DFT results

rhombohedral BeZn3TeS3 (R3m, no. 160), Cm ordering, 50% unlike pairs by LDA+U => volume 18.7 Å³ per atom